Mo2N in R-3m, +1.12% shear strain between [0001] and [1-100] by PET-OMAD-S (machine-learned potential) → strain-induced change in total energy 0.888 meV per atom, σ_shear 2.194 GPa
tetragonal ordered Sn0.25Si0.25Ge0.5 in P-4m2, +3.6% uniaxial strain along [001], other dimensions held by GFN1-xTB (tight binding) → strain-induced change in total energy 9.220 meV per atom, stress along the uniaxial loading direction (positive for tension) 3.152 GPa